First-principles data

Calculations on a substrate-free Hf₀.₅Zr₀.₅O₂ film with a thickness of 8 cation layers, cut parallel to the (011) plane of the polar Pca21 crystal (polar axis c, Hf and Zr in alternate planes, with 3 × (O replaced by NH) on each face per 37 Å² cell) with r2SCAN+rVV10 (remark: not checked against measurements; the bare film is only metastable; it may have no barrier to the lower form; sensitive to the arrangement of H; only metastable) yield an ionization energy shift with respect to the bare film (referenced to the bulk band edge, average of both faces) of -0.94 eV.

With LDA, we obtain for wurtzite Zn₀.₆₇Mg₀.₃₃O containing 16.7 at.% strontium relative to total cations (stress-free, one quasi-random Zn24Mg16Sr8O48 cell) (remark: not checked against measurements) an ε11^S (static, ⊥ c) of 8.29 and a static dielectric constant parallel to c at constant strain, ε∥^S of 9.18.

Calculations on the nearest metal to an H on metal at interstitial H (charge -1) in amorphous In-Ga-Zn-O (In:Ga:Zn = 2:1:2) with r2SCAN ΔSCF (remark: not checked against measurements; a learned potential made the glass; without the cell's charged background, about 0.2 eV higher per unit of positive charge; some sites aren't minima in HSE06; some sites include a lasting rearrangement of the glass; most sites probably have a lower form) yield an average In 3d chemical shift at 7 indium sites from the mean indium binding energy in the defect-free film of -0.07 eV, a lowest In 3d chemical shift from the mean indium binding energy in the defect-free film (7 sites where the atom is indium) of -0.43 eV, an In 3d core-level shift (CLS) from the mean In 3d BE of the defect-free film, maximum across the 7 sites that are In of 0.17 eV, a mean core-level binding-energy shift ΔEB of In 3d (3 sites bonded to 4 O and 1 H, zero at the In average of the defect-free film) of -0.11 eV and a mean core-level binding-energy shift ΔEB of In 3d (3 sites bonded to 5 O and 1 H, zero at the In average of the defect-free film) of -0.11 eV.

With GGA-PBEsol, we obtain for the band of the rock of CH3 bonded to Si (mixed with the antisymmetric Si-C stretch of CH3 bonded to Si; motion of the slab's own bonds; the 3rd highest in wavenumber of 3 such; 9 modes per cell) on α-cristobalite SiO₂(101) with 2.4 trimethylsilyl-capped oxygen atoms and 2.4 OH groups per nm² (1.6 nm² cell) (remark: not checked against measurements; one of several forms of this termination; less sure, as it couples to atoms that were held; rough, from few k-points) an IIR per cell (in-plane, x + y) of 890 km/mol.

With LAK on r2SCAN geometries, we obtain for an O atom (bonded to 2 Ga and 2 Zn; to 2 Ga and 1 Zn without the defect; 3.83 Å from the defect) at an O vacancy (charge +2; the missing O was bonded to 1 In and 3 Zn; nearest metals Zn at 2.2 Å, Zn at 2.2 Å, Zn at 2.3 Å, In at 2.4 Å and Zn at 3.0 Å) in amorphous In-Ga-Zn-O (In:Ga:Zn = 1:3:6) (remark: such values missed their lab check; a learned potential made the glass; includes a lasting rearrangement of the glass) a ¹⁷O C_Q of 4.82 MHz.

Calculations on Sn on Si's site next to interstitial Ni in diamond cubic Si in Fd-3m (charge +1, spin 1/2, about Cs symmetry, nucleus: Si with 3 Si at 2.34 to 2.36 Å, 1 Ni at 2.38 Å and 1 Sn at 2.66 Å, 2.38 Å from the atom with the most spin, mean of 2 alike) with HSE (remark: sensitive to the k-mesh; the isotropic part lacks core polarization) yield an isotropic hyperfine constant a(²⁹Si) of 7.40 MHz and an axial spin-dipolar term b of the ²⁹Si A-tensor (A∥ = a_iso + 2b) of -4.67 MHz.

Calculations on a Ga atom (with a share of the trapped electrons; neighbours O at 1.89, 1.98 and 2.02 Å; nearest metal Ga at 2.52 Å; 1.69 Å from the defect) at an O vacancy (charge 0; the missing O was bonded to 3 Ga; nearest metals Ga at 1.4 Å, Ga at 1.7 Å, Ga at 2.3 Å, Ga at 3.3 Å and Ga at 3.4 Å) in glassy Ga₂O₃ with r²SCAN (remark: not checked against measurements; a learned potential made the glass; includes a lasting rearrangement of the glass; with the core hole its sign may differ) yield a ΔEB(Ga 1s, initial state) with respect to the pristine-film Ga average of -0.20 eV and a change in the atom's initial-state Ga 1s binding energy on introducing the defect of -0.46 eV.

With HSEsol, we obtain for the Y-Y pair (Y_{Zr}–Y_{Zr}) in zircon (ZrSiO₄) (in its lowest form at each charge) (remark: the spin is unsure; not checked against measurements) a relaxation volume in charge state 0 of 16.9 Å³.

With HSE06 on r2SCAN geometries, we obtain for an O atom (bonded to 2 In and 1 Ga; 3.70 Å from the defect) at interstitial H (charge -1; as a hydroxyl; nearest metals Ga at 2.3 Å, In at 2.7 Å, In at 2.8 Å, In at 2.9 Å and In at 3.1 Å) in amorphous In-Ga oxide (In:Ga = 3:1) (remark: such values missed their lab check; a learned potential made the glass; metals trap two of the electrons, and in HSE06 such forms are almost never as stable as charge +1; includes a lasting rearrangement of the glass) a ¹⁷O C_Q of 5.78 MHz.

With rev-vdW-DF2, we obtain for CH₃CH₂O on Mo(110) with preadsorbed ethylbenzene (1.7 molecules/nm²) (1.75 nm² cell, PhEt: ethylbenzene) (remark: the search may have missed a lower arrangement of the layer) a shortest adsorbate-to-substrate O–Mo bond distance of 2.14 angstrom, an intramolecular C–H bond length of the adsorbed species of 1.10 angstrom, a C–C bond length in the adsorbate of 1.51 angstrom and an intramolecular C–O bond length of the adsorbed species of 1.45 angstrom.

Calculations on a Ni adatom on Rh(110) with GGA-PBEsol (remark: the same calculation in r2SCAN+rVV10 missed its lab check on barriers; a lower route may have been missed) yield an energy barrier for the exchange mechanism with a surface atom of 0.985 eV.

Calculations on a shorted capacitor of polar (Pca21) HfO2 (001) between Mo(110) electrodes (8 cation planes thick, bcc Mo strained to fit the film, abrupt single-domain model, polarization counted from cubic fluorite, with 1/2 N added for each outermost cation at its top interface, polarized away from the top interface, at the interface that the polarization points away from) with r2SCAN+rVV10 (remark: not checked against measurements) yield a number of contacts from film Hf to electrode Mo, normalized by interface area of 24.2 per nm², a shortest contact distance between film Hf and electrode Mo atoms of 2.96 angstrom and a ⟨d⟩ of Hf(film)–Mo(electrode) contacts of 3.51 angstrom.

Calculations on an F atom (in F4Ta; bonded to Ta, and to Hf of the surface; F-Ta 2.13 Å, F-surface Hf 2.08 Å) of reacted TaF5 (split into F4Ta (on Hf and O) and F (on Hf)) on pristine monoclinic HfO₂(1̄11) (coverage 0.76 per nm²) with HSE06 ΔSCF on r2SCAN+rVV10 geometries (remark: its lab check passed, but had no case like this; other products may be lower) yield a BE(F 1s) relative to E_vac of the surface prior to adsorption (single-line experimental calibration) of 690.31 eV.

With LC-ωPBE-D3(BJ)/SMD//B3LYP-D4, we obtain for the aqueous cleavage of the W-O bond of WO2(OH)-OWO2OH (a cluster model of WO3) by HF (1 further explicit water, etchant at 1 mol/L, a path on which the metal first binds the new group) (remark: this method missed its lab check; includes the metal's uptake of water; the metal may hold too few waters; forms with a further bridge, which can be much lower, were left out) a complexation free energy at 25 °C (reactant complex minus separated reactants) of 16.0 kJ mol⁻¹, a Gibbs free energy of the first transition state (W-F bond formation and H transfer) relative to the separated reactants at 25 °C of 22.4 kJ mol⁻¹, a Gibbs energy with respect to the infinitely separated reactants of the intermediate with the bond intact and a new group other than water coordinated to the metal at 25 °C of -36.1 kJ mol⁻¹ and a ΔG(separated reactants → product complex) at 25 °C of 4.7 kJ mol⁻¹.

Calculations on the product complex of the vapor-phase ligand redistribution In(CH₃)₃ + BBr₃ → In(CH₃)₂Br + BBr₂CH₃ (singlet) with ωB97M-V//ωB97X-D3(BJ) (remark: not checked against measurements) yield a ΔH_298 with respect to the isolated reactants of -177.2 kJ mol⁻¹.

Calculations on Ti(CH3)2Cp2 adsorbed on Si-terminated C54-TiSi2(111) precovered with 5.5 I per nm² (1.82 nm² cell) with rev-vdW-DF2 (remark: this method missed its lab check on clean surfaces; the surface itself rearranges) yield an adsorption energy (negative values indicate binding) of -0.57 eV and a change in adsorption energy relative to the clean surface (positive = weaker binding) of 0.11 eV.

Calculations on the C-Si pair (C_{As}–Si_{Ga}) in GaAs (charge 0, C3v symmetry) with r²SCAN yield a C–Si bond length at the defect (64-site supercell, single k-point) of 1.915 angstrom and a net spin magnetic moment of 0 μB.

With r2SCAN on r2SCAN+rVV10 geometries, we obtain for a surface O atom (bonded to 3 Y, and to Si of the adsorbate; 0.2 Å below the adsorbate-free surface's top heavy atom) beside reacted SiMe3Cl (split into C3H9Si (on O) and Cl (on Y)) on fluorinated bixbyite Y2O3(111), with 3.1 bridging F per nm² (coverage 0.52 per nm²) (remark: other products may be lower) a ground-state Bader charge of O of -1.60 e and a final-state Bader charge of O, including the core-hole charge of -0.93 e.

With r2SCAN+rVV10, we obtain for the band of the symmetric N-H stretch of weakly hydrogen-bonded NH2 bonded to Ga (4 modes per cell) at the reacting site before the step N-H* + HfCl4 → N-HfCl3* + HCl on GaN(101̄0) with NH₂ and H coadsorbed one per site on all first-layer Ga and N atoms respectively (1.0 nm² cell) (remark: not checked against measurements) an IR intensity per cell with the field normal to the surface of 0.1 km/mol.

Calculations on one Ne atom in Y₂Si₂O₇ with an amorphous structure (at one cell's bottleneck, in a ring of 2 Y, 2 Si and 4 O atoms, centred 1.53 Å from the nearest atom of the undisturbed glass, closest contact Ne to O 2.32 Å) with r2SCAN+rVV10 (remark: a learned potential made the glass; bonds of the glass change) yield a hop distance over the barrier of 2.3 angstrom, a largest net atomic displacement in the glass network on barrier crossing of 1.4 angstrom, a ΔE‡ for that one hop from the shallower to the deeper site (coarser settings) of 0.36 eV and a single-jump Ea from the more stable side (coarser settings) of 1.00 eV.

With r2SCAN+rVV10, we obtain for the reaction B-O + CH3OH → B-OCH3 + H-O of one molecule with one B-O bond in BPSG (Si₂₈B₆P₄O₇₅ model, Si:B:P = 14:3:2) (at one 1.36 Å bond picked as typical, with the attacked B bonded to 3 O, and the leaving O to 1 B and 1 Si at an angle of 124° to the bond) (remark: barely checked against measurements; the glass is a bond-switching model; probably about 0.2 eV too low, to judge by coupled cluster on molecules) an energy of the transition state with respect to the separated reactants (free molecule and glass) of 1.23 eV and a reaction barrier measured from the molecule's most stable state beside the bond of 1.90 eV.

Calculations on the transition state for formation of Ni(SiCl₃)Cl and HCl from NiCl₂ and SiHCl₃ by homogeneous vapor-phase silylation (singlet path) with ωB97X-V yield an absolute frequency of the imaginary mode of 614 cm⁻¹, a length of the additional Ni-H bond between the two reactants of 1.44 angstrom, a Ni-H Mayer bond order (extra bond between the reactants) of 0.62, a length of the additional Cl-Si bond between the two reactants of 2.61 angstrom, a Cl-Si Mayer bond order (extra bond between the reactants) of 0.35 and a Hirshfeld partial charge summed over the first reactant's atoms of -0.11 e.

With ωB97M-V/SMD//B3LYP-D4 with no outer waters, we obtain for aqueous [Ba(NH3)(OH)(H2O)6]⁺ (distorted dodecahedral, singlet) a partial charge on Ba from IAO population analysis of 1.83 e, an intrinsic atomic orbital charge on the ammonia ligand of 0.03 e, an IAO partial charge of the OH ligand of -0.82 e, an average H2O ligand charge (IAO) of -0.01 e and a charge of the most positive hydrogen atom in the intrinsic atomic orbital basis of 0.422 e.

With DD-RSH-CAM, we obtain for the Cr interstitial (Crᵢ) in rhombohedral Pb₂ZrTiO₆ in #160 (remark: a lower state may be missing; less sure for a partly filled d or f shell; a charge may not be stable; an unsure finite-size correction; this method missed its lab check) a (+6/+4) charge transition level above the VBM of 0.17 eV.

With G₀W₀@r2SCAN + r2SCAN+rVV10 relaxation energies, we obtain for a Ge-on-Te substitution (Ge_{Te}) in cubic Mg₃CdTe₄ in #215 (an ordered alloy) (remark: spin-orbit coupling matters here, and is left out; the host's gap may be too narrow; not converged with the cell's size; not checked against measurements) a (−1/−2) charge transition level above the VBM of 2.67 eV.

Calculations on a vanadium-on-Zr substitution in monoclinic ZrO₂ (net spin 2 μB at charge -1 and 3 μB at charge -2) with r²SCAN (remark: this method missed its lab check) yield a (−1/−2) charge transition level above the VBM of 3.80 eV and a (−1/−2) charge transition level below the CBM of 0.35 eV.

Calculations on the Li-Zn pair (Li_{Al}–Zn_{Al}) in AlN (charge 0, spin 3/2, about Cs symmetry, nucleus: Al with 4 N at 1.87 to 1.89 Å, 1.89 Å from the atom with the most spin, mean of 2 alike, the higher in isotropic coupling's size of 2 such) with DD-PBE0 on HSE06 geometries (remark: the isotropic part lacks core polarization) yield an a_iso(²⁷Al) of -9.18 MHz and a ²⁷Al dipolar hyperfine coupling b (A∥ = a_iso + 2b) of 0.38 MHz.

Calculations on the reaction Ru(cymene)(tmm)* → Ru(cyclo[C(C(CH3)2)CHCHC(CH3)CHCH])(tmm)* + H* on Ru(0001) precovered with 7.5 NH per nm² (1.59 nm² cell, cymene: p-cymene, tmm: trimethylenemethane) with r2SCAN+rVV10//rev-vdW-DF2 (remark: the same calculation in rev-vdW-DF2 missed its lab check on clean surfaces' barriers; the layer has a lower arrangement that the search missed) yield an activation energy from the adsorbed reactant of 0.70 eV.

With r2SCAN+rVV10, we obtain for Hf₀.₇₅Zr₀.₂₅O₂:Ga (Pca2₁, 12.5% cation-site substitution, 3.12% of O sites vacant for charge balance) (stress-free, one quasi-random Hf21Zr7Ga4O62 cell, uniform polarization reversal with the polar and spacer layers swapping roles) a transition-state volume per cation of 33.15 Å³ and a computed band gap (at the transition state) of 3.62 eV.

With rev-vdW-DF2, we obtain for the reaction Ni(iPr-amd)2* → Ni(iPr-amd)* + iPr-amd* on Al-terminated Ni2Al3(10-11) (iPr-amd: N,N'-diisopropylacetamidinate) (remark: this method puts whole depositions too far uphill) a reaction energy for separately adsorbed reactants and products of -1.27 eV.

With RPBE, we obtain for Zn solute at the Σ9 (111)/(1̄1̄5)[11̄0] asymmetric tilt GB in fcc Cu (one solute atom per 1.00 nm²) (remark: only its sign in r2SCAN was checked against measurements) a Rice-Wang change in cleavage work per impurity atom (negative when embrittling), impurity left in place on cleavage of -0.09 eV.

Calculations on SiH2(NHtBu)2 adsorbed on bare Pt(111) (coverage 0.60 per nm², intact) with r2SCAN+rVV10 (remark: at best metastable, as a reacted form is lower in r2SCAN+rVV10) yield a Bader net charge on the adsorbed molecule or its fragments of 0.16 e and a work function change upon adsorption of -0.61 eV.